DFT results

With r2SCAN shifted to the HSE06 gap, we obtain for LiAc₄RhO₈ in #65 a computed optical absorption onset relative to Eg of 0.03 eV, a direct-transition absorption onset at α = 10 × 10⁴ cm⁻¹ of 2.70 eV, an α_direct at λ = 589 nm of 0.025 per μm and a photovoltaic efficiency limit of a 0.5 μm film from direct optical transitions of 11.2 %. With r2SCAN+rVV10, we obtain for C2H16N2Na4O16P4Zn in P-1 a computed VBM–CBM gap of 5.45 eV. With HSE, we obtain for PaO₂I in #63 a computed VBM–CBM gap of 2.72 eV. Calculations on Ti₄VFe₃ in #123 with r²SCAN yield a Vzz(V) of 4.80 ×10²¹ V/m², an asymmetry parameter η of the V EFG tensor of 0.00, a size of the V NMR quadrupolar coupling CQ of 6.03 MHz and a frequency of the uppermost V NQR line of 1.29 MHz. Calculations on Rb₂AgF₆ in #12 with HSE yield a maximum absolute site-projected moment within Ag spheres of 0.38 μ_B and a maximum absolute site-projected moment within F spheres of 0.24 μ_B. Calculations on CuNiSe₂ in #7 with HSE yield a computed VBM–CBM gap of 0.00 eV. Calculations on ZrTaSn in #129 with r²SCAN yield a Fermi-level density of states of 0.45 per eV per atom. Calculations on YbZn₁₃ in #226 with r²SCAN yield a mean Bader basin volume V_Bader of Yb of 18.6 Å^3 and a mean Bader basin volume V_Bader of Zn of 15.1 Å^3. With r²SCAN, we obtain for Ca₄HgCdPb₂ in #166 an optical reflectivity R at 450 nm of 48 %, an optical reflectivity R at 550 nm of 62 %, an optical reflectivity R at 633 nm of 71 % and an optical reflectivity R at 650 nm of 71 %. With r²SCAN, we obtain for Sc₃IrO₆ in #148 an elastic tensor component C15 of -5.6 GPa. With r2SCAN+U shifted to the HSE06 gap, we obtain for CsMnInF6 in Imma a static refractive index n(0) of 1.47, an ε_inf of 2.15, a refractive index at a wavelength of 589 nm of 1.48, a long-wavelength birefringence of 0.007, a birefringence at a wavelength of 589 nm of 0.008 and a Vd of 53. With r²SCAN, we obtain for RbFeIO₆ in #149 a volume of 15.7 Å3/atom. With r2SCAN+rVV10, we obtain for Ag2SnTe2S in Cmc21 a me* along c of 0.061 m0, an electron mass parallel to the b-axis of 0.083 m0 and a me* along a of 0.15 m0. Calculations on Zr₄RhAg in #123 with r²SCAN yield an average partial charge on zirconium by Bader partitioning of 0.72 e, an average partial charge on rhodium by Bader partitioning of -1.72 e and an average partial charge on silver by Bader partitioning of -1.16 e. With r2SCAN+rVV10, we obtain for PdAuBi₄ in #140 a mean Bader basin volume V_Bader of Pd of 19.5 Å^3, a mean Bader basin volume V_Bader of Au of 23.7 Å^3 and a mean Bader basin volume V_Bader of Bi of 27.4 Å^3. With r²SCAN, we obtain for Cu₂HgGeSe₃S in #8 a shear modulus μ of 25.4 GPa, an E of 67.5 GPa, a Poisson's ratio ν of 0.33, a crystal density of 6.22 g/cm³, a bulk modulus B of 66.1 GPa and a Ranganathan–Ostoja-Starzewski anisotropy index of 0.92.